Calculated properties

With RPBE//rev-vdW-DF2, we obtain for the (110) facet of CoAl, Al/Co-terminated, with adsorbed CH3C (surface cell area 0.91 nm²) (remark: not checked against measurements; a forced packing, past saturation; may include the slab's own magnetism) an average formation energy per adsorbate at a coverage of 9.9 nm⁻², relative to gas-phase CH4 and H2 of 3.00 eV.